Task: estimate the r2SCAN+rVV10 shifted to the HSE06 gap result for C₂₁H₃₆O₈ (P1, triclinic).
Answer: threshold energy for direct absorption of 1 per micrometer 6.61 eV, calculated absorption onset energy minus bandgap 0.25 eV, threshold energy for direct absorption of 10 per micrometer 7.54 eV, α_dir(589 nm) 0.00 per μm and photovoltaic efficiency limit of a 0.5 μm film from direct optical transitions 0.0 %

Q: What does r²SCAN give for Ce2Ni5B4 (C2/m)?
A: The free-carrier plasma frequency is 1.52 eV, the root-mean-square Fermi velocity is 1.22 ×10⁵ m/s, the ρ0 × λ is 28.7 ×10⁻¹⁶ Ω m², the plasma frequency along the direction where it is lowest is 1.40 eV, the maximum plasma energy ħω_p is 1.60 eV and the ρ × λ (best axis) is 25.3 ×10⁻¹⁶ Ω m².

Task: estimate the r²SCAN result for BaZn₂Ge₂ (I4/mmm, tetragonal).
Answer: germanium 4p occupation number per atom 3.4 and DOS-weighted average of E − EF over occupied Ge 4p states -2.60 eV

Q: What does r²SCAN give for Sc3TiFe8 (R3m)?
A: The Vzz at the Ti nucleus is -0.24 ×10²¹ V/m², the asymmetry parameter of the electric field gradient at Ti is 0.00, the magnitude of e²qQ/h at the Ti site is 1.45 MHz and the highest ν_NQR(Ti) is 0.311 MHz.